Simulation summary

We ran rev-vdW-DF2 on Rh(hfac)(CO)2 adsorbed on Rh(111) precovered with 0.6 hfac per nm² (1.57 nm² cell, hfac: hexafluoroacetylacetonate) and found that its nearest-neighbor distance from adsorbate Rh to surface Rh is 2.49 angstrom, its shortest C-Rh distance (adsorbate C, surface Rh) is 1.97 angstrom, its shortest O-Rh distance (adsorbate O, surface Rh) is 2.31 angstrom, its longest rhodium-carbon bond length in the adsorbate is 2.04 angstrom, its longest carbon-oxygen bond length in the adsorbate is 1.35 angstrom and its longest rhodium-oxygen bond length in the adsorbate is 2.13 angstrom.